Compound; Symmetry; Theory; Remark; Result
Al1 Au1 In4 Te8; P-42m, no. 111; mBEEF; doubtful: it includes the strain energy of another functional's geometry; energy of formation -0.41 eV/atom
Sc6InN7; R-3; r²SCAN+rVV10; -; calculated band gap 1.03 eV